First-principles data

- InSeCl$_7$ (space group P1), under 4 GPa: PBEsol+D3(BJ) theoretical energy band gap 2.92 eV
- Sb$_3$Ga$_3$N$_5$As (space group P3m1), under 3 GPa: HSE06+D3(BJ) theoretical energy band gap 0.00 eV
- LiAgGa$_2$Sn$_2$Se$_8$ (space group Imm2), lattice parameters set to LiAgAl$_2$Sn$_2$Se$_8$ values: DFT (r2SCAN) theoretical energy band gap 0.47 eV
- Pt$_4$NiAg (space group P4/mmm), without spin polarization: LAK theoretical energy band gap 0.00 eV
- VTi$_3$S$_4$Te$_4$ (space group P3m1): rMS-RPBEl theoretical energy band gap 0.00 eV
- Sc4ZrAg5 (space group P4/mmm): r²SCAN+D3(BJ) theoretical energy band gap 0.00 eV
- Hf6ScGaN (space group F-43m): hybrid DFT (HSE06) theoretical energy band gap 0.00 eV
- AsAl$_4$B$_3$N$_8$ (space group P3m1): GW (G₀W₀@r²SCAN) theoretical energy band gap 2.23 eV
- Ba$_3$TiO$_5$ (space group P-43m): evGW0@r²SCAN theoretical energy band gap 3.71 eV
- Sn$_2$BiSbTe$_5$ (space group Cmc2$_1$): r²SCAN0 theoretical energy band gap 0.84 eV
- AgCu2I4 (space group P-42m), at 1 GPa: PBEsol+D3(BJ) theoretical energy band gap 0.00 eV
- Ni6CoSi7 (space group P4/mmm), on the lattice of Ru6CoSi7: DFT (r2SCAN) theoretical energy band gap 0.00 eV